thermal ALD of Ir on Ir(211) from Ir(acac)3, then NH3, doses: 10 Pa for 2 s then 100 Pa for 10 s, with 5 s purges, acac: acetylacetonate by a mean-field microkinetic model on optB88-vdW//rev-vdW-DF2 (worse than guessing on published processes) (remark: this model missed its lab check; every site acts as a step edge in the model; the model has no sink for the precursor's carbon, so any that stays limits growth; no growth of Ir, with solid C favoured; that may be false, as this functional puts deposition too far uphill) -> net per-cycle Ir growth at 100 °C 0.00 atoms/nm², net per-cycle Ir growth at 200 °C 0.029 atoms/nm²